At the r2SCAN + Boltzmann transport with a constant mean free path level, Bi₂Ge₃Te₆ (space group R3m, #160) (r2SCAN-relaxed structure) (remark: this method missed its lab check; without dispersion, so weakly bound layers or chains may lie too far apart; its Fermi surface is small, so slight doping could change this greatly; it has a gap, or nearly one, in some functional, so may be no metal; a component's sign depends on the scattering that is assumed) shows a low-field ordinary Hall constant at 295 K for a field applied along the a direction (positive if hole-like) of -644 ×10⁻¹⁰ m³/C, a normal Hall coefficient at 295 K in a weak magnetic field parallel to c (negative for n-type conduction) of 16.7 ×10⁻¹⁰ m³/C and an ordinary ⟨R_H⟩ (295 K, B → 0, orientation average) of -424 ×10⁻¹⁰ m³/C. According to transition-state theory on r2SCAN+rVV10, the reaction RuO4 → RuO3* + O* at a full inhibitor layer of benzenethiol (bound by PhSH → C6H5S* + ½ H2; 5.4 per nm²), less one molecule per cell, on Cu (111), bare (A = 1.48 nm², P = 10 Pa) (remark: not checked against measurements; from a constrained structure, not a true saddle; the adsorbed precursor is ionized, so this holds only at about one per cell; the inhibitors move aside, over an unknown barrier; the top may be a constrained point on the way into the layer; with estimated vibrations) has a base-10 logarithm of the per-site net rate in s⁻¹ at 150 °C, assuming no competing reactions of 0.4, a base-10 logarithm of the per-site net rate in s⁻¹ at 250 °C, assuming no competing reactions of 0.4 and a base-10 logarithm of the per-site net rate in s⁻¹ at 350 °C, assuming no competing reactions of 0.5. At the HSE06 on r2SCAN geometries level, an O atom (bonded to 1 In, 1 Ga and 1 Zn; 2.97 Å from the defect) at an O vacancy holding one H (charge -1; as H on metal; the missing O was bonded to 2 In and 1 Ga; nearest metals In at 1.4 Å, In at 1.8 Å, Ga at 2.3 Å, Zn at 3.4 Å and Zn at 3.4 Å) in amorphous In-Ga-Zn oxide (In:Ga:Zn = 1:3:2) (remark: such values missed their lab check; a learned potential made the glass; metals trap two of the electrons, and in HSE06 such forms are almost never as stable as charge +1) shows an oxygen-17 quadrupolar coupling C_Q of 4.65 MHz. According to ωB97M-V/SMD//B3LYP-D4, the aqueous reaction CH3C(O)OOH + SiH(OH)(PH2)(SiH3) → CH3COOH + Si(OH)2(PH2)(SiH3) (undissociated molecules at 1 mol/L in pure water, no explicit solvent) (remark: checked against only a few measurements) has a free-energy change ΔG from reactants to products at 25 °C of -440.1 kJ/mol and an electronic reaction energy of -448.7 kJ/mol. According to B2GP-PLYP-D3(BJ)//ωB97X-D3(BJ), the gas-phase dissociative ionization e⁻ + ZrCl3(OSiMe3) → ZrCl2(OSiMe3)⁺ (rearranged) + Cl + 2 e⁻ (remark: not checked against measurements) has a 0 K thermochemical threshold energy of 11.68 eV. At the PBEsol on HSE06 geometries level, a nearest-neighbor Oᵢ–Al_Si pair in 4H-CSi (4H polytype, charge 0, spin 1/2, on the quasi-cubic site of Si, about Cs symmetry, nucleus: C with 4 Si at 1.86 to 1.90 Å, 2.84 Å from the atom with the most spin, mean of 2 alike) shows a ¹³C Fermi contact term a of 16.4 MHz, a ¹³C anisotropic hyperfine parameter b (A∥ = a + 2b) of 4.34 MHz and a net spin within the atom's Voronoi cell of 0.041 electrons. According to r2SCAN+rVV10, the reaction O-H* + Hf(NO3)4 → O-Hf(NO3)3* + HNO3 on TiN(111) + 1 ML O (next-layer N sites) + 1/3 ML H (on O) (lateral cell area: 0.93 nm²) has a zero-point correction to the activation energy measured from the separated reactants of 0.00 eV. According to PBEsol on HSE06 geometries, As on Si's site next to a vacancy of Si in α-quartz SiO2 (space group P3221) (charge 0, spin 1/2, about C1 symmetry, nucleus: Si with 4 O at 1.61 to 1.62 Å, 3.12 Å from the atom with the most spin) has a net spin within the atom's Voronoi cell of 0.000 electrons. At the RPBE//r2SCAN+rVV10 level, the reaction AlCl3(g) → AlCl2* + Cl* (dissociative adsorption; AlCl2 goes to the Ga adatom and Cl to the Ga rest atom) at an adatom and the nearest rest atom (bare Ga and bare Ga) on clean GaN(0001) 2x2, Ga adatom model (1.05 nm² slab cell) (remark: not checked against measurements) shows an E_ads before reaction (negative = bound) of -1.24 eV. According to ωB97M(2)//PBE0-D3(BJ), gaseous MoBr4 has a triplet → BS singlet spin-state energy ΔE of 29.9 kJ/mol. According to HISS, the Ta_Hf defect in HfO₂ (space group Pca2₁, #29) (net spin moment: 1 μB for charge 0, 2 μB for charge -1) (remark: such values missed their lab check) has an emission bandwidth at 0 K for hole capture by a center of charge -1 of 0.58 eV. According to HSE06 ΔSCF on r2SCAN geometries, the Ga_Ge defect in diamond-cubic Ge (space group Fd3̄m, #227) (at the measured lattice, charge -1, atom: Ge with 1 Ga at 2.42 Å and 3 Ge at 2.44 to 2.45 Å, 2.4 Å from the defect) (remark: such values missed their lab check; one k-point can split like atoms by about 0.3 eV) has a Ge 2p BE shift vs. pristine crystal of -0.53 eV.